DFT results

* triclinic C₁₈H₂₂N₂O₁₀ (space group P1̄): r²SCAN+rVV10 mean Bader atomic volume of carbon 9.1 Å³, mean Bader atomic volume of hydrogen 3.8 Å³, mean Bader atomic volume of oxygen 16.6 Å³, mean Bader atomic volume of nitrogen 15.5 Å³
* CrSnF4 (space group C2/c): r²SCAN+U mean Bader atomic volume of chromium 11.4 Å³, mean Bader atomic volume of tin 19.0 Å³, mean Bader atomic volume of fluorine 14.3 Å³
* orthorhombic calcium tin nitride Ca₂SnN (space group Cmcm): r2SCAN mean Bader atomic volume of calcium 14.2 Å³, mean Bader atomic volume of tin 37.8 Å³, mean Bader atomic volume of nitrogen 20.6 Å³
* tetragonal iron aluminum silicide Fe₁₄AlSi (space group P4/mmm): r2SCAN mean Bader atomic volume of iron 11.9 Å³, mean Bader atomic volume of aluminum 7.5 Å³, mean Bader atomic volume of silicon 13.8 Å³
* tetragonal titanium platinum arsenide Ti₃Pt₄As₄ (space group I4̄2m): r2SCAN mean Bader atomic volume of titanium 10.1 Å³, mean Bader atomic volume of platinum 23.4 Å³, mean Bader atomic volume of arsenic 21.0 Å³
* monoclinic sodium silver fluoride NaAg₅F₈ (space group C2): r2SCAN mean Bader atomic volume of sodium 7.9 Å³, mean Bader atomic volume of silver 16.0 Å³, mean Bader atomic volume of fluorine 12.2 Å³
* monoclinic strontium cadmium manganese chloride SrCdMn₂Cl₈ (space group P2/m): r²SCAN+U+rVV10 mean Bader atomic volume of strontium 18.1 Å³, mean Bader atomic volume of cadmium 16.0 Å³, mean Bader atomic volume of manganese 11.7 Å³, mean Bader atomic volume of chlorine 30.1 Å³
* rhombohedral cesium gallium chloride Cs₈Ga₁₁Cl (space group R3̄c): r2SCAN mean Bader atomic volume of cesium 42.4 Å³, mean Bader atomic volume of gallium 32.4 Å³, mean Bader atomic volume of chlorine 36.2 Å³
* orthorhombic Ag-Au-Zn compound Ag₄Au₃Zn₄ (space group Imm2): r2SCAN mean Bader atomic volume of silver 16.9 Å³, mean Bader atomic volume of gold 19.8 Å³, mean Bader atomic volume of zinc 13.1 Å³
* tetragonal Y-Ni-Pd-Al compound Y₂NiPd₃Al₄ (space group P4̄m2): r2SCAN mean Bader atomic volume of yttrium 16.0 Å³, mean Bader atomic volume of nickel 20.8 Å³, mean Bader atomic volume of palladium 30.0 Å³, mean Bader atomic volume of aluminum 9.2 Å³
* tetragonal Mg-Rh-In compound MgRh₃In₂ (space group P4/mmm): r2SCAN mean Bader atomic volume of magnesium 5.3 Å³, mean Bader atomic volume of rhodium 20.1 Å³, mean Bader atomic volume of indium 14.8 Å³
* tetragonal Cl1 F1 Na2 (space group P4/nmm): r2SCAN mean Bader atomic volume of sodium 8.9 Å³, mean Bader atomic volume of chlorine 37.9 Å³, mean Bader atomic volume of fluorine 16.5 Å³
* LaInGe (space group Cmcm): r2SCAN mean Bader atomic volume of lanthanum 24.4 Å³, mean Bader atomic volume of indium 29.5 Å³, mean Bader atomic volume of germanium 29.5 Å³
* tetragonal Ce-Ni-In compound Ce₂Ni₂In (space group P4/mbm): r2SCAN mean Bader atomic volume of cerium 20.4 Å³, mean Bader atomic volume of nickel 17.9 Å³, mean Bader atomic volume of indium 25.0 Å³
* cubic Sr₂YRuO₆ (strontium yttrium ruthenate) (space group Fm3̄m): r2SCAN mean Bader atomic volume of strontium 17.5 Å³, mean Bader atomic volume of yttrium 11.3 Å³, mean Bader atomic volume of ruthenium 9.4 Å³, mean Bader atomic volume of oxygen 13.9 Å³
* orthorhombic cobalt tantalum sulfide CoTa₂S₅ (space group Cmcm): r²SCAN+rVV10 mean Bader atomic volume of cobalt 11.2 Å³, mean Bader atomic volume of tantalum 11.8 Å³, mean Bader atomic volume of sulfur 24.4 Å³
* cubic rubidium actinium neptunium oxide Rb₂AcNpO₆ (space group Fm3̄m): r2SCAN mean Bader atomic volume of rubidium 24.6 Å³, mean Bader atomic volume of actinium 21.8 Å³, mean Bader atomic volume of neptunium 13.1 Å³, mean Bader atomic volume of oxygen 16.2 Å³
* monoclinic terbium bismuth bromide TbBiBr₆ (space group C2): r²SCAN+rVV10 mean Bader atomic volume of terbium 16.4 Å³, mean Bader atomic volume of bismuth 21.7 Å³, mean Bader atomic volume of bromine 39.6 Å³
* triclinic C₁₃H₁₆F₃NO (space group P1̄): r²SCAN+rVV10 mean Bader atomic volume of carbon 9.1 Å³, mean Bader atomic volume of hydrogen 6.4 Å³, mean Bader atomic volume of oxygen 15.8 Å³, mean Bader atomic volume of nitrogen 13.3 Å³, mean Bader atomic volume of fluorine 15.3 Å³
* orthorhombic vanadium tungsten germanide V₆WGe (space group Amm2): r2SCAN mean Bader atomic volume of vanadium 11.8 Å³, mean Bader atomic volume of tungsten 19.9 Å³, mean Bader atomic volume of germanium 18.1 Å³
* MgAl2VO6 (space group P1): r²SCAN+U mean Bader atomic volume of magnesium 4.5 Å³, mean Bader atomic volume of aluminum 3.2 Å³, mean Bader atomic volume of vanadium 6.9 Å³, mean Bader atomic volume of oxygen 12.3 Å³
* orthorhombic ordered LaGe₀.₅Si₀.₅ (space group Cmc2₁): r2SCAN mean Bader atomic volume of lanthanum 25.2 Å³, mean Bader atomic volume of germanium 27.6 Å³, mean Bader atomic volume of silicon 27.3 Å³
* tetragonal barium palladium tin germanide BaPdSn₂Ge (space group I4mm): r2SCAN mean Bader atomic volume of barium 26.6 Å³, mean Bader atomic volume of palladium 23.7 Å³, mean Bader atomic volume of tin 25.7 Å³, mean Bader atomic volume of germanium 24.8 Å³
* VWF6 (space group R-3): r²SCAN+U mean Bader atomic volume of vanadium 9.9 Å³, mean Bader atomic volume of tungsten 11.5 Å³, mean Bader atomic volume of fluorine 14.6 Å³
* monoclinic palladium gold telluride Pd₈AuTe₂ (space group C2/m): r2SCAN mean Bader atomic volume of palladium 16.0 Å³, mean Bader atomic volume of gold 18.1 Å³, mean Bader atomic volume of tellurium 19.7 Å³
* K4NaZn3F12 (space group Im-3m): r2SCAN mean Bader atomic volume of potassium 18.1 Å³, mean Bader atomic volume of sodium 7.2 Å³, mean Bader atomic volume of zinc 7.9 Å³, mean Bader atomic volume of fluorine 14.0 Å³
* Zr3Ru2RhGa3 (space group P-62m): r2SCAN mean Bader atomic volume of zirconium 13.8 Å³, mean Bader atomic volume of ruthenium 21.7 Å³, mean Bader atomic volume of rhodium 19.8 Å³, mean Bader atomic volume of gallium 15.7 Å³
* tetragonal barium silver germanide BaAg₃Ge (space group I4mm): r2SCAN mean Bader atomic volume of barium 26.9 Å³, mean Bader atomic volume of silver 23.3 Å³, mean Bader atomic volume of germanium 22.6 Å³
* LaNiIr (space group P-6m2): r2SCAN mean Bader atomic volume of lanthanum 20.6 Å³, mean Bader atomic volume of nickel 15.8 Å³, mean Bader atomic volume of iridium 24.8 Å³
* orthorhombic lanthanum platinum nitride La₄PtN₂ (space group Cmcm): r2SCAN mean Bader atomic volume of lanthanum 23.2 Å³, mean Bader atomic volume of platinum 33.4 Å³, mean Bader atomic volume of nitrogen 16.9 Å³
* La4Ru2In5 (space group P2/m): r2SCAN mean Bader atomic volume of lanthanum 23.7 Å³, mean Bader atomic volume of ruthenium 23.7 Å³, mean Bader atomic volume of indium 31.6 Å³
* orthorhombic Mg-Ir-In compound Mg₂Ir₃In (space group Cmmm): r2SCAN mean Bader atomic volume of magnesium 4.9 Å³, mean Bader atomic volume of iridium 23.1 Å³, mean Bader atomic volume of indium 13.5 Å³